| Crystal | Space group | Theory | N(E$_{F}$) [per eV per atom] |
|---|---|---|---|
| Sc$_{5}$In$_{2}$ | R-3m | r2SCAN | 0.82 |